Simulation summary

- PF2 adsorbate on a Mo/Si-terminated (110) slab of tetragonal MoSi2: rev-vdW-DF2 (remark: some starts fell apart, so it may be short-lived) closest P(ads)–Si(surf) contact 2.25 Å, closest P(ads)–Mo(surf) contact 2.37 Å, length of the longest F-P bond within the adsorbed species 1.62 Å